{"compound": "Rb₂ScSbSe₄", "space_group": "P2/m, No. 10", "method": "SevenNet-0 (machine-learned potential)", "mean atomic volume [Å3/atom]": 30}
{"compound": "Pt3Au", "space_group": "Cmmm", "method": "r2SCAN-L", "formation energy [eV per atom]": 0.0}